DFT results

Q: What does rev-vdW-DF2 with spin-orbit coupling give for an AbA BcB-stacked MoSe$_{2}$ bilayer at 0° twist (at -4% biaxial strain, sites lettered from the bottom, anions in capitals) (remark: not checked against measurements)?
A: The splitting between the two highest valence bands at K is 42 meV and the difference in mean electrostatic potential at the atomic sites (upper layer minus lower) is -35.0 mV.